{"compound": "Tl2Ga2SeS3", "space_group": "Pma2", "method": "PBEsol", "orientationally averaged effective hole mass (harmonic average) [mₑ]": 0.547}
{"compound": "rutile IrO2", "system": "neutral oxygen vacancy, 24-atom cell, Ir-rich growth conditions", "method": "PET-OMAD-S (machine-learned potential)", "E_form [eV]": 2.44}
{"compound": "Co1 Hf1 Si1", "system": "(110) surface slab, thickness ≈ 8 Å, indices referred to the ordered cell, Pt substituted for the outermost Co", "method": "PBEsol", "work function Φ [eV]": 4.34}
{"compound": "ScMnSi", "space_group": "P-62m", "method": "PBE", "density of states within about 0.4 eV of the Fermi energy [states/eV per atom]": 0.599, "spin polarization near EF [%]": -24.85, "largest atomic spin magnetic moment [μ_B]": 2.105}